First-principles data

hybrid DFT (HSE06) run on ordered Hf₀.₅Zr₀.₅O₂ (Pc, no. 7), Hf-site Sc paired with Hf-site Sc (Sc_Hf–Sc_Hf), polar orthorhombic phase, Hf and Zr in alternate (001) planes, charge -1, spin 1/2, about C1 symmetry, nucleus: O with 2 Sc at 2.15 to 2.25 Å and 1 Zr at 2.25 Å, with the most spin (remark: this charge is never the stable one) finished: p-projected spin magnetization within the atom's PAW sphere = 0.673 electrons
PBEsol on HSE06 geometries run on 4H-SiC (P63mc), Be on Si's site, 4H polytype, charge 0, spin 1, on the hexagonal site of Si, about Cs symmetry, nucleus: Si with 4 C at 1.87 to 1.90 Å, 1.87 Å from the atom with the most spin, mean of 2 alike, the lower in isotropic coupling's size of 2 such (remark: the isotropic part lacks core polarization) finished: Fermi-contact hyperfine coupling a for silicon-29 = 5.12 MHz, ²⁹Si anisotropic hyperfine parameter b (with A∥ = a + 2b) = -0.79 MHz
HSE06 on r2SCAN geometries run on amorphous In-Ga oxide (In:Ga = 2:1), O atom (bonded to 2 In and 1 Ga; 3.82 Å from the defect) at an O vacancy holding two H (charge +2; as one H on metal and a hydroxyl; the missing O was bonded to 2 In and 2 Ga; nearest metals Ga at 1.8 Å, Ga at 1.9 Å, In at 2.7 Å, In at 3.2 Å and Ga at 3.5 Å) (remark: such values missed their lab check; a learned potential made the glass; includes a lasting rearrangement of the glass) finished: ¹⁷O quadrupolar coupling constant C_Q = 3.72 MHz
rev-vdW-DF2 run on splitting of surface-bound C₂H₆ into 2 surface-bound CH₃ fragments on aluminum-terminated NiAl(100) finished: breaking C–C bond length in the transition state = 2.29 Å, magnitude of the imaginary frequency at the transition state in the rigid-slab approximation = 644 cm-1, net charge on the adsorbate at the saddle point (Bader partitioning) = -0.43 e, ΔE_ZPE‡ for the forward reaction = -0.16 eV
r2SCAN+rVV10//rev-vdW-DF2 run on elementary step cyclo[C(CH₂)CHCCHCH]* → cyclo[C(CH₂)CCCHCH]* + H* on D0₂₃-type ZrAl₃(110) with Al termination (remark: the same calculation in rev-vdW-DF2 missed its lab check) finished: activation energy from the adsorbed reactant = 0.88 eV
DFT (r2SCAN) run on N dangling bond (back-bonded to two Si atoms) with added F near the Si₃N₄/Si(001) interface, 4.1 Å into the amorphous Si3N4 from interface 2 (remark: one site in one model; the site was built around H, so may be tight; a lower structure may be missing; not checked against measurements) finished: F passivation (binding) energy vs. interstitial F at 4.5 Å depth in amorphous Si₃N₄, EF − EV = 0 in Si, positive if bound = -1.96 eV, F dissociation energy to an interstitial site 4.5 Å into a-Si₃N₄, EF at the silicon midgap (positive if bound) = -2.71 eV, F dissociation energy to an interstitial site 4.5 Å into a-Si₃N₄, EF at the Si CBM (positive if bound) = -3.47 eV
r2SCAN+rVV10 on rescaled rev-vdW-DF2 geometries run on δ-Ni₂Si(100) slab with one atom of its terminating Ni plane replaced by Pd, axes b < a < c (remark: the same calculation in rev-vdW-DF2 missed its lab check on pure metals) finished: E_segr from a like site at 4.4 Å depth to this site (negative if exothermic) = -0.56 eV
DFT (r2SCAN) run on Au (Fm-3m), N migration by the interstitial mechanism, at the highest saddle for diffusion in three dimensions, N next to 6 Au finished: Bader charge on N = -0.76 e, nitrogen atomic volume V from Bader partitioning = 9.2 Å3